Computed values

[HISS] NbW2C2N (Amm2): θD from elastic constants = 726.4 K
[PBEsol] Al2PAs (Pmc21): atomic volume = 21.7 Å^3/atom
[HSE06] CsRbSrS2O8 (No. 160): calculated min. direct gap = 7.595 eV
[HSE06] Ca2SbBr (No. 123): calculated energy gap = 0.74 eV
[PBEsol] B2 potassium hydride: mean electronic dielectric constant ε∞ = 3.236, direction-averaged n(0) = 1.799, optical birefringence (extraordinary minus ordinary) = 0.000 [experiment: KH (cubic, Fm-3m): refractive index 1.453 (at 589 nm)]
[HSEsol+SOC] SrPt3Si2 (P6/mmm) (remark: doubtful): density of states within about 0.2 eV of the Fermi energy = 0.343 states/eV per atom
[B1WC] RbBiTe2 (R-3m): calculated energy gap = 1.69 eV
[M05] RbK2LaI6 (No. 146): calculated min. direct gap = 5.718 eV